Computed values

crystal; system; functional; remark; result
product complex of the gas-phase silylation Co(acac)2 + SiH4 → Co(SiH3)(acac) + Hacac; "quartet; Hacac: acetylacetone (enol), acac: acetylacetonate"; ωB97X-D3(BJ); -; "H-O distance (bond that the reaction forms) 1.00 Å; H-O Mayer bond order (bond that the reaction forms) 0.90"
gas-phase reaction Ru(tmm)(CO)2 + Si(OOH)(OSiH3)3 → RuH(OOSi(OSiH3)3)(tmm)(CO)2; "second reactant: a molecular model of a hydroperoxide; surface modeled: silica; tmm: trimethylenemethane"; ωB97X-D3(BJ); a species has a lower, rearranged form; "H-O distance (broken bond, in the product) 2.37 Å; H-O Mayer bond order (broken bond, in the product) 0.03; Ru-H distance (new bond in the product) 1.64 Å; Ru-H Mayer bond order (new bond in the product) 0.60; Ru-O distance (new bond in the product) 2.05 Å; Ru-O Mayer bond order (new bond in the product) 0.52"
gas-phase reaction Ru(dmbd)(CO)2 + C6H5OH → RuH(OC6H5)(dmbd)(CO)2; "second reactant: a molecular model of a phenolic hydroxyl; surface modeled: an oxidised carbon mask, or a resist; dmbd: 2,3-dimethylbutadiene"; ωB97X-V; -; "H-O distance (broken bond, in the product) 2.91 Å; H-O Mayer bond order (broken bond, in the product) 0.00; Ru-H distance (new bond in the product) 1.55 Å; Ru-H Mayer bond order (new bond in the product) 0.91; Ru-O distance (new bond in the product) 1.98 Å; Ru-O Mayer bond order (new bond in the product) 0.54"
gas-phase reaction CH3CH2OH + Si(OH)(OSiH3)3 → H2O + Si(OSiH3)3(OCH2CH3); "second reactant: a molecular model of a lone silanol; surface modeled: silica"; ωB97X-D3(BJ); -; "H-O distance (new bond in the first product) 0.96 Å; H-O Mayer bond order (new bond in the first product) 1.00; Si-O distance (new bond in the second product) 1.63 Å; Si-O Mayer bond order (new bond in the second product) 1.22; Hirshfeld charge on the Si at the reaction site in the second product 0.60 e"
product complex for CH3C(O)OH + Si(OCH3)(OSiH3)3 → Si(OH)(OSiH3)3 + CH3OC(CH3)O in the gas phase; "singlet; second reactant: a molecular model of a methoxy group; surface modeled: silica"; ωB97X-D3(BJ); -; "H-O distance (bond that the reaction breaks) 2.02 Å; H-O Mayer bond order (bond that the reaction breaks) 0.04; C-O distance (bond that the reaction breaks) 3.64 Å; C-O Mayer bond order (bond that the reaction breaks) 0.00; H-O distance (bond that the reaction forms) 0.97 Å; H-O Mayer bond order (bond that the reaction forms) 0.91"
addition reaction MoO2I2 + H2O → MoO(OH)2I2 in the gas phase; -; ωB97X-D3(BJ); -; "H-O distance (broken bond, in the product) 4.15 Å; H-O Mayer bond order (broken bond, in the product) 0.00; Mo-O distance (new bond in the product) 1.85 Å; Mo-O Mayer bond order (new bond in the product) 1.12; H-O distance (new bond in the product) 0.97 Å; H-O Mayer bond order (new bond in the product) 0.94"
transition state for the gas-phase addition reaction MoO2F2 + H2O → MoO(OH)2F2; singlet path; ωB97X-D3(BJ); -; "H-O distance (breaking bond) 1.26 Å; H-O Mayer bond order (breaking bond) 0.39; Mo-O distance (forming bond) 2.09 Å; Mo-O Mayer bond order (forming bond) 0.66; H-O distance (forming bond) 1.18 Å; H-O Mayer bond order (forming bond) 0.50"
gas-phase reaction CH3C(O)OH + Si(O)(OSiH3)2 → Si(OH)(OSiH3)2(OC(O)(CH3)); "second reactant: a molecular model of a silanone, which is an Si=O; surface modeled: silica"; ωB97X-D3(BJ); -; "H-O distance (reacting bond in the first reactant) 0.97 Å; H-O Mayer bond order (reacting bond in the first reactant) 0.95"
reactant complex of the gas-phase reaction Ru(C2H5)Cp(CO) + HOSiH2OSiH2OH → RuH(OSiH2OSiH2OH)(C2H5)Cp(CO); "singlet; second reactant: a molecular model of a pair of neighbouring silanols; surface modeled: silica"; ωB97X-D3(BJ); -; "H-O distance (bond that the reaction breaks) 0.98 Å; H-O Mayer bond order (bond that the reaction breaks) 0.87; Ru-H distance (bond that the reaction forms) 2.55 Å; Ru-H Mayer bond order (bond that the reaction forms) 0.04; Ru-O distance (bond that the reaction forms) 3.50 Å; Ru-O Mayer bond order (bond that the reaction forms) 0.00"
gas-phase reaction H2O + Si(CH3)(OSiH3)3 → CH4 + Si(OH)(OSiH3)3; "second reactant: a molecular model of a methyl; surface modeled: a low-k organosilicate"; ωB97X-D3(BJ); -; "H-O distance (reacting bond in the first reactant) 0.96 Å; H-O Mayer bond order (reacting bond in the first reactant) 1.00; Si-C distance (reacting bond in the second reactant) 1.84 Å; Si-C Mayer bond order (reacting bond in the second reactant) 1.22; Hirshfeld charge on the Si at the reaction site in the second reactant 0.57 e"
reactant complex of the gas-phase reaction Ru(C2H5)Cp(CO) + SiF(OH)(OSiH3)2 → RuH(OSiF(OSiH3)2)(C2H5)Cp(CO); "singlet; second reactant: a molecular model of a silanol beside a fluoride; surface modeled: silica"; ωB97X-D3(BJ); -; "H-O distance (bond that the reaction breaks) 0.98 Å; H-O Mayer bond order (bond that the reaction breaks) 0.87; Ru-H distance (bond that the reaction forms) 2.53 Å; Ru-H Mayer bond order (bond that the reaction forms) 0.03; Ru-O distance (bond that the reaction forms) 3.49 Å; Ru-O Mayer bond order (bond that the reaction forms) 0.00"
gas-phase reaction CH3C(O)OH + Si(OH)3(Si(OH)3) → SiH(OH)3 + Si(OH)3(OC(O)(CH3)); "second reactant: a molecular model of an oxygen vacancy, which is an Si-Si bond; surface modeled: silica"; ωB97X-D3(BJ); -; "H-O distance (reacting bond in the first reactant) 0.97 Å; H-O Mayer bond order (reacting bond in the first reactant) 0.95; Si-Si distance (reacting bond in the second reactant) 2.32 Å; Si-Si Mayer bond order (reacting bond in the second reactant) 0.88; Hirshfeld charge on the Si at the reaction site in the second reactant 0.42 e"
the product complex of the gas-phase silylation Al(CH3CH(CH3)O)(CH3)2 + SiH4 → Al(SiH3)(CH3)2 + CH3CH(CH3)OH; singlet; ωB97X-D3(BJ); -; "H-O distance (bond that the reaction forms) 0.97 Å; H-O Mayer bond order (bond that the reaction forms) 0.93"
the gas-phase reaction Hf(MeCp)2(CH3)2 + HOSiH2OSiH2OH → Hf(OSiH2OSiH2OH)(MeCp)(CH3)2 + MeCpH; "second reactant: a molecular model of a pair of neighbouring silanols; surface modeled: silica; MeCpH: 1-methylcyclopentadiene"; ωB97X-D3(BJ); -; "H-O distance (reacting bond in the second reactant) 0.97 Å; H-O Mayer bond order (reacting bond in the second reactant) 0.93"
reactant complex of the gas-phase reaction CH3C(O)OH + Si(NH2)4 → NH3 + Si(NH2)3(OC(O)(CH3)); "singlet; second reactant: a molecular model of an amino group; surface modeled: silicon nitride"; ωB97X-D3(BJ); -; "H-O distance (bond that the reaction breaks) 1.01 Å; H-O Mayer bond order (bond that the reaction breaks) 0.86; Si-N distance (bond that the reaction breaks) 1.76 Å; Si-N Mayer bond order (bond that the reaction breaks) 1.02; H-N distance (bond that the reaction forms) 1.74 Å; H-N Mayer bond order (bond that the reaction forms) 0.16"
gas-phase reaction CH3CH2OH + cyclo[OSiH2OSiH2OSiH2] → CH3CH2OSiH2OSiH2OSiH2OH; "second reactant: a molecular model of a siloxane ring of three Si; surface modeled: silica"; ωB97X-D3(BJ); -; "H-O distance (broken bond, in the product) 1.91 Å; H-O Mayer bond order (broken bond, in the product) 0.05; H-O distance (new bond in the product) 0.97 Å; H-O Mayer bond order (new bond in the product) 0.91; Si-O distance (new bond in the product) 1.65 Å; Si-O Mayer bond order (new bond in the product) 1.09"
transition state of the gas-phase silylation Rh(acac)(cod) + SiH4 → Rh(SiH3)(cod) + Hacac; "singlet path, step 1 of 2; Hacac: acetylacetone (enol), acac: acetylacetonate, cod: 1,5-cyclooctadiene"; ωB97X-D3(BJ); -; "H-O distance (bond that the reaction forms) 2.60 Å; H-O Mayer bond order (bond that the reaction forms) 0.00"
the transition state of the gas-phase reaction Mo(CO)5 + Si(OH)(OSiH3)3 → MoH(OSi(OSiH3)3)(CO)5; "singlet path; second reactant: a molecular model of a lone silanol; surface modeled: silica"; ωB97X-D3(BJ); -; "H-O distance (breaking bond) 1.51 Å; H-O Mayer bond order (breaking bond) 0.19; Mo-H distance (forming bond) 1.71 Å; Mo-H Mayer bond order (forming bond) 0.50; Mo-O distance (forming bond) 2.20 Å; Mo-O Mayer bond order (forming bond) 0.41"
transition state (TS) of CH3CH2OH(g) + Si(OCH3)(OSiH3)3(g) → Si(OH)(OSiH3)3(g) + CH3CH2OCH3(g); "singlet path; second reactant: a molecular model of a methoxy group; surface modeled: silica"; ωB97X-D3(BJ); -; "H-O distance (breaking bond) 1.01 Å; H-O Mayer bond order (breaking bond) 0.83; C-O distance (breaking bond) 2.11 Å; C-O Mayer bond order (breaking bond) 0.36; H-O distance (forming bond) 1.50 Å; H-O Mayer bond order (forming bond) 0.16"
transition state of the gas-phase protolysis Ir(acac)(cod) + HCl → Ir(cod)Cl + Hacac; "singlet path; Hacac: acetylacetone (enol), acac: acetylacetonate, cod: 1,5-cyclooctadiene"; ωB97X-D3(BJ); -; "H-O distance (forming bond) 1.25 Å; H-O Mayer bond order (forming bond) 0.34"
transition state of the gas-phase reaction Ru(tmm)(CO)2 + Si(OH)(NH2)3 → RuH(OSi(NH2)3)(tmm)(CO)2; "singlet path; second reactant: a molecular model of a silanol on nitride; surface modeled: silicon nitride; tmm: trimethylenemethane"; ωB97X-D3(BJ); -; "H-O distance (breaking bond) 1.63 Å; H-O Mayer bond order (breaking bond) 0.16; Ru-H distance (forming bond) 1.59 Å; Ru-H Mayer bond order (forming bond) 0.59; Ru-O distance (forming bond) 2.12 Å; Ru-O Mayer bond order (forming bond) 0.49"
gas-phase reaction MoOCl4 + Si(OH)2(OSiH3)2 → Mo(OSi(OH)(OSiH3)2)(OH)Cl4; "second reactant: a molecular model of a geminal silanol; surface modeled: silica"; ωB97X-D3(BJ); -; "H-O distance (broken bond, in the product) 3.61 Å; H-O Mayer bond order (broken bond, in the product) 0.00; Mo-O distance (new bond in the product) 1.78 Å; Mo-O Mayer bond order (new bond in the product) 1.18; H-O distance (new bond in the product) 0.97 Å; H-O Mayer bond order (new bond in the product) 0.91"